Calculated properties

| Compound | System | Theory | net unpaired spin inside the atomic Voronoi polyhedron [electrons] |
|---|---|---|---|
| monoclinic HfO₂ | Ba dopant on a Hf site complexed with a vacant O site, charge -3, spin 1/2, on the O site with 3 Hf at a mean 2.08 Å, about C1 symmetry, nucleus: Hf with 6 O at 2.15 to 2.41 Å, with the most spin | r²SCAN on HSE06 geometries | 0.388 |